Simulation summary

DFT-r2SCAN gives an O atom (bonded to 1 In, 1 Ga and 1 Zn at 1.88 to 2.25 Å) in a-InGaZnO4 at a low density of 4.75 g/cm³ (defect-free, quenched sample 3) (remark: such values missed their lab check; a learned potential made the glass) a C_Q(¹⁷O) of 3.82 MHz and an asymmetry parameter η of the electric field gradient tensor of 0.10.